DFT results

HSE06 on r²SCAN geometries run on melt-quenched amorphous InGaZnO₄ (quench rate 3 K/ps), H atom (neighbours In at 1.78 Å (which has 4 O), Ga at 1.88 Å (4 O); nearest O at 2.27 and 2.56 Å) at interstitial H (charge -1; as H on metal; nearest metals In at 1.8 Å, Ga at 1.9 Å, Ga at 2.5 Å, Ga at 2.8 Å and In at 3.8 Å) (remark: such values missed their lab check, which had only other elements; a learned potential made the glass; usually not the lowest form at this charge; includes a lasting rearrangement of the glass) finished: quadrupole coupling C_Q of ²H = 0.060 MHz, field-gradient asymmetry η = 0.34